Computed values

Within PET-OMat-S (machine-learned potential), monoclinic ScY₅Sb₆ in C2/m, #12 ((001)-plane biaxial strain: -1.5%) is found to have a strain-induced change in total energy of 3.361 meV/atom and an avg. in-plane stress (+ = tension) of -1.236 GPa. monoclinic Pd₂Pt₂La₄As₃P in C2, #5 ((001)-plane biaxial strain: +2%) was studied in PBEsol (remark: doubtful), where its strain-induced change in total energy equals 12.96 meV/atom. trigonal TiZr₂S₂Se₄ in P3m1, #156 (under biaxial strain of +2% in the (0001) plane, other dimensions fixed) was studied in r2SCAN+D3(BJ), where its strain-induced change in total energy equals 8.468 meV/atom and its avg. in-plane stress (+ = tension) equals 2.825 GPa. orthorhombic indium(II) sulfide (InS) in Pnnm, #58 (under +1.5% shear between [010] and [001]) was studied in MACE-MPA-0 (machine-learned potential), where its strain-induced change in total energy equals 0.291 meV/atom and its τ_shear equals 0.250 GPa. tetragonal CoRuSc₄ in P4/mmm, #123 ((001)-plane biaxial strain: +0.5%) was studied in SevenNet-0 (machine-learned potential), where its strain-induced change in total energy equals 0.334 meV/atom and its avg. in-plane stress (+ = tension) equals 0.550 GPa. tetragonal Zn₂RuTi₃ in P4/mmm, #123 (under uniaxial strain of +2% in the [001] direction) was studied in MACE-MPA-0 (machine-learned potential), where its strain-induced change in total energy equals 1.922 meV/atom and its uniaxial tensile stress (negative in compression) equals 1.959 GPa. tetragonal Zn₄MgSTe₄ in I-4m2, #119 (under uniaxial strain of +4.5% in the [110] direction) was studied in SevenNet-0 (machine-learned potential), where its strain-induced change in total energy equals 5.297 meV/atom and its uniaxial tensile stress (negative in compression) equals 1.399 GPa. Within rev-vdW-DF2, orthorhombic SnPbSe₂ in Amm2, #38 (under uniaxial strain of -1% in the [010] direction) is found to have a strain-induced change in total energy of 0.509 meV/atom and a uniaxial tensile stress (negative in compression) of -0.511 GPa. Within rVV10, monoclinic C₇H₄Cl₂O in P2₁, #4 ((001)-plane biaxial strain: -3%) is found to have a strain-induced change in total energy of 1.104 meV/atom and an avg. in-plane stress (+ = tension) of -0.503 GPa. Ni2Co7 in Immm (-1% biaxial strain in the (100) plane) was studied in MEAM (force field), where its strain-induced change in total energy equals 2.380 meV/atom and its avg. in-plane stress (+ = tension) equals -3.514 GPa. cinnabar (mercury(II) sulfide) ((11-20)-plane biaxial strain: +1.5%) was studied in rev-vdW-DF2, where its strain-induced change in total energy equals 1.491 meV/atom and its avg. in-plane stress (+ = tension) equals 0.633 GPa. Within PBEsol, In5P2Bi2Sb in C2 (+1.5% biaxial strain in the (001) plane, other dimensions held) is found to have a strain-induced change in total energy of 3.809 meV/atom and an avg. in-plane stress (+ = tension) of 1.518 GPa.